Simulation summary

When Ta10Ge5Si in #42 is calculated with MACE-MPA-0 (machine-learned potential), the volume is 16.4 Å³ per atom.
When a sheet of TiBr2 is calculated with LDA (remark: doubtful: the gap is so narrow that the bands may be inverted), the electron effective mass is 1.14 electron masses.
When Sn2Si3C5 in #160 is calculated with optB88-vdW, the formation energy is 0.71 eV per atom.
We ran r²SCAN on Co6TiTa in #187 and found that its density of states within about 0.2 eV of the Fermi level is 0.841 states/eV per atom.